First-principles data

At the ωB97M-V/SMD//B3LYP-D4 level, the first intermediate in the aqueous cleavage of the Si-O bond of Si(NH2)(OH)2-OSiH3 (a cluster model of silicon oxynitride) by H2F3⁻ (3 further explicit waters, etchant at 1 mol/L, associative path; at this point: adduct) shows a WBI(Si–O_leaving) of 0.66, an IAO net charge q(Si) of the central atom of 1.89 e, an IAO partial charge of the leaving oxygen atom of -1.03 e and a Si–F Wiberg index for the newly created bond of 0.50.
According to LC-ωPBE-D3(BJ)/SMD//B3LYP-D4 with no outer waters, the aqueous conversion of [Y(NH2O)(H2O)6]²⁺ (distorted dodecahedral, singlet, ligand bound by 1 O on N and 1 amine N) to [Y(NH2OH)(OH)(H2O)5]²⁺ (capped octahedral, singlet, ligand bound by 1 O on N, protonated at amine N) (balanced by liquid water; ligand, in any protonation state: hydroxylamine) (remark: not checked against measurements) has a standard Gibbs free energy change at 25 °C of 3.1 kJ/mol.